First-principles data

Within the free ion's multiplets, PrAlO3 (space group R-3c) is found to have a theoretical free-ion effective moment per f ion at room temperature of 3.6 μB. Within the free ion's multiplets, GdSiS3 (space group P21/c) is found to have a theoretical free-ion effective moment per f ion at room temperature of 7.9 μB.